DFT results

r²SCANh predicts that orthorhombic Sc$_7$InAl$_{24}$N$_{32}$ in Cmm2 has a calculated SOC-corrected band gap of 4.13 eV, a volumetric mass density of 3.48 g cm⁻³ and an E$_{compound}$ − E$_{competing}$ phases of 194 meV atom⁻¹. r2SCAN gives tetragonal GdPaAs$_2$ in P4/mmm a shear modulus G of 56 GPa and an E of 141 GPa. r2SCAN predicts that Sc16MgCo24Ir7 in C2/m has a formation energy per atom of -0.44 eV atom⁻¹. r²SCANh predicts that cubic Sr$_{16}$TiGe$_{15}$O$_{48}$ in Fm$\bar{3}$m has a mean atomic volume of 10.9 Å³/atom. r2SCAN gives triclinic Hf$_{15}$AuC$_8$N$_8$ in P1 a shear modulus G of 170 GPa and an E of 415 GPa. r2SCAN gives L10 MnGa in P4/mmm a formation energy per atom of -0.24 eV atom⁻¹. r2SCAN gives KGeAs in P63mc a calculated energy band gap of 0.61 eV. r²SCAN+rVV10 predicts that patronite VS$_4$ has a shear modulus G of 11 GPa and an E of 29 GPa. r²SCAN+rVV10 predicts that trigonal PtAu$_2$ in P$\bar{3}$m1 has a magnetic moment per atom of 0.00 μB/atom. r²SCAN+rVV10 gives monoclinic MnGe$_2$Se$_4$ in C2/m a shear modulus G of 15 GPa and an E of 37 GPa. r2SCAN gives the (11-22) surface of NbAu2 in P6/mmm a surface energy σ of 1.73 J/m². r²SCAN+rVV10 predicts that Ba3MgNb2O9 in P-3m1 has a particle elongation (Gibbs–Wulff construction) of 1, an equilibrium crystal shape (ECS) flatness of 1.231, a dominant facet family's share of the equilibrium crystal shape (ECS) area of 52 %, a mean surface energy of the equilibrium morphology of 1.29 J/m², a nanoparticle formation energy (size 5 nm) of -3.147 eV atom⁻¹ and an equilibrium crystal shape (ECS) sphericity Ψ of 0.93. G0W0 with the Bethe-Salpeter equation (from r²SCAN) gives ilmenite-type ZnTiO$_3$ a calculated optical bandgap at the G0W0/BSE level of 4.55 eV, a lowest G₀W₀-BSE excitation energy at Q = 0 of 4.57 eV and a calculated electron–hole binding energy counted in the optical gap E$_{opt}$ of 0.51 eV. When it is measured, the band gap is 3.06 eV. PBE0 predicts that SrCa3Sn4O12 in Pm has an E$_g$ (PBE0) of 4.71 eV. HSE06 predicts that monoclinic Ca(SeCN)$_2$ in C2/c has a formation energy per atom of -0.27 eV atom⁻¹. HSE06 gives CuNi2O4 in I41/amd a calculated energy band gap of 1.48 eV.